crystal & space group & case & functional & defect formation energy [eV] \\
\hline
CaLaPd2As2 & P-3m1 & neutral Ca vacancy, 24-atom cell, from the pure elements & r2SCAN+SOC & 4.3 \\